Computed values

Compound, Space group, System, Functional, Remark, Interatomic distance of the most elongated Ru-Al neighbor pair at 15% strain in tension [angstrom]
RuAl, "Pm3̄m, no. 221", "uniaxial strain ⊥ (110), zero transverse strain", DFT-r2SCAN, "run without spin, though a magnetic state lies lower at the highest stress", 2.846